crystal  symmetry  functional  result
post-perovskite MgGeO3  Cmcm  r2SCAN meta-GGA  band edge's slope at 300 K (valence edge at a fixed lattice) 0.50 meV/K; band edge's zero point shift (valence edge at a fixed lattice) 391 meV; band edge's shift at 300 K (valence edge at a fixed lattice) 464 meV
Mg3MnSe4  Pmn21  r2SCAN+rVV10  computed non-polar reference's band gap 2.48 eV